With WC, we obtain for MnTiCa₂O₆ (space group P4/mmm) (remark: not the ground state) a net moment of 0.3 μB/atom.
Calculations on FeLi₂O₃ (space group C2/m) (-1% isotropic strain within the (001) plane) with DFT (PBEsol) yield a net moment of 0.3 μB/atom.
Calculations on Ni₂CaO₃ (space group Immm) with PBE+U yield a net moment of 0.0 μB/atom.
Calculations on NbRuSr₂O₆ (space group C2/m) (+2% strain along [010], no Poisson relaxation) with DFT (PBEsol) yield a net moment of 0.1 μB/atom.